With HSE06 hybrid DFT, we obtain for PdAuAl2 (P4/mmm) a near-Fermi-level density of states (DOS, window half-width ≈ 0.4 eV) of 0.190 states/eV per atom.